{"compound": "Ta4N5(100) surface", "space_group": "I4/m, tetragonal", "system": "d_slab = 6.8 Å", "method": "HSE06 hybrid DFT", "theoretical band-gap energy [eV]": 0.00}
{"compound": "TaMo2", "space_group": "P4/mmm", "system": "(110) surface, 4.5 Å film", "method": "WC", "electron work function [eV]": 4.31}
{"compound": "K2Cu3Ge5O14", "space_group": "P-1", "method": "PBEsol+DMFT", "max. long-lived d moment (PM state) [μ_B]": 0.870, "maximum instantaneous local moment of a d shell [μ_B]": 0.944}
{"compound": "LaZnHfAs3", "space_group": "P21/m, monoclinic", "system": "neutral interstitial Zn, 24-atom simulation cell, with respect to the elemental phases", "method": "r2SCAN+rVV10", "E_form [eV]": 0.72}
{"compound": "Zn2STe", "space_group": "R3m", "system": "(11-20) surface, 8.1 Å film", "method": "DFT (PBEsol)", "ionization energy [eV]": 5.49}
{"compound": "Ti2W4CN5", "space_group": "P3m1", "method": "r2SCAN meta-GGA", "density of states within about 0.4 eV of the Fermi energy [states/eV per atom]": 0.413}
{"compound": "MgMo2Si2(100) surface", "space_group": "P4/mbm, tetragonal", "system": "d_slab = 6.6 Å", "method": "HSEsol", "density of states within about 0.2 eV of the Fermi energy [states/eV per atom]": 0.614}
{"compound": "SrTa2O6", "space_group": "Pnma", "system": "Re substituting for Ta, 1 in 8", "method": "r2SCAN meta-GGA", "net spin magnetic moment per cell [μ_B]": 2}
{"compound": "Ti2Se3", "space_group": "P21/m, monoclinic", "method": "GAM", "remark": "doubtful: it includes the strain energy of another functional's geometry", "E_form [eV atom⁻¹]": -0.65}
{"compound": "K2MgCl2I2", "space_group": "I4/mmm, tetragonal", "system": "Te dopant on a Cl site, 1 of 10 replaced", "method": "optB86b-vdW", "remark": "doubtful: it includes the strain energy of another functional's geometry", "substitution energy E_sub [eV]": 3.73}
{"compound": "CuZnF5", "space_group": "C2/c, monoclinic", "system": "neutral F vacancy defect (site 3 of 3), 28-atom supercell", "method": "r2SCAN+D4", "remark": "not the ground state", "net spin magnetic moment per cell [μ_B]": 7, "largest atomic spin magnetic moment [μ_B]": 1.183}
{"compound": "MgYSc4Se8", "space_group": "R3m, rhombohedral", "system": "Cl dopant on a Se site (next to 1 Mg and 3 Sc), 1 of 16 replaced", "method": "MS-B86bl", "remark": "doubtful: it includes the strain energy of another functional's geometry", "substitution energy E_sub [eV]": 0.63}